Simulation summary

H-terminated Si(100)-(2×1) (one H per dimer atom), band of the antisymmetric C-H stretch of CH2 bonded to C and N (3 modes per cell) at the reacting site after the step Si-H* + Hf(NEt2)4 → Si-Hf(NEt2)3* + HNEt2, 1.2 nm² supercell
functional: rev-vdW-DF2
remark: the product may have lower forms
intensity-weighted average harmonic wavenumber: 2874 1/cm

wurtzite AlN (P63mc), B on Al's site next to interstitial N, charge +2, Cs symmetry, local vibrational mode: the 3rd highest of 5
functional: PBEsol at r2SCAN's lattice
ω$_{harm}$: 969 1/cm

alpha-cristobalite SiO$_{2}$ (101) surface carrying 4.9 × 10¹⁴ single silanols/cm², band of the bend of CH bonded to two C and Hf (mixed with the C-C stretch of CH bonded to two C and Hf; the 3rd highest in wavenumber of 6 such; 4 modes per cell) at the reacting site before the step O-Hf(C5H5)2Cl* + H2O → O-Hf(C5H5)2(OH)* + HCl (earlier: HfCp2Cl2 binds at O-H and loses Cl as HCl), 1.6 nm² supercell
functional: rev-vdW-DF2
remark: such values missed their lab check in r2SCAN+rVV10
intensity-weighted average harmonic wavenumber: 1057 1/cm

(OH + H)/GaAs(110) at full coverage (one OH atop each surface Ga, one H atop each surface As), band of the symmetric Si-C stretch of CH3 bonded to Si (one mode per cell) at the reacting site after the step O-H* + SiMe3(NMe2) → O-SiMe3* + HNMe2, 1.4 nm² supercell
functional: rev-vdW-DF2
remark: the product may have lower forms
harmonic vibrational wavenumber ν̃: 608 1/cm